Simulation summary

OH⁻-induced rupture of the Si–C bond of SiF$_{3}$-CH(SiH$_{3}$)$_{2}$ (a molecular model of SiC or SiCO) in aqueous media, 3 extra explicit H2O, [etchant] = 1 M, associative pathway by DLPNO-CCSD(T)/CBS//B3LYP-D4 plus ωB97M-V/SMD solvation (remark: this method missed its lab check) -> activation free energy at 25 °C (largest rise from the reactants or any earlier minimum) 125.0 kJ/mol, lg(k/s⁻¹) per bond from Eyring theory at 25 °C and c(etchant) = 1 mol/L -9.1